{"formula": "the reaction Ru(CH2CHCHCH2)(PhEt)* → Ru(CH2CHCHCH)(PhEt)* + H* on Ru(0001)", "case": "PhEt: ethylbenzene", "xc": "optB88-vdW//rev-vdW-DF2", "remark": "the same calculation in rev-vdW-DF2 missed its lab check", "activation energy from the adsorbed reactant [eV]": 0.66, "energy of the activated complex relative to the reactant in the gas phase [eV]": -2.60}
{"formula": "Mo(OH)Cl4* → MoOCl4* + H* on Mo(111)", "xc": "optB88-vdW//rev-vdW-DF2", "remark": "the same calculation in rev-vdW-DF2 missed its lab check; only an estimate, as no saddle converged; a reactant or product has no intact minimum; further bonds break past the saddle", "activation energy from the adsorbed reactant [eV]": 1.34}
{"formula": "breakup of the adsorbed Rh(hfac)(CO) complex into surface-bound Rh(CO) and hfac fragments on the rhodium (111) surface", "case": "hfac: hexafluoroacetylacetonate", "xc": "rev-vdW-DF2", "remark": "this method missed its lab check", "activation energy from the adsorbed reactant [eV]": 0.66}
{"formula": "elementary step CCHCH(O)CHC* + * → CCHCHO* + CHC* on Ir(111)", "xc": "RPBE//rev-vdW-DF2", "activation energy from the adsorbed reactant [eV]": 0.87}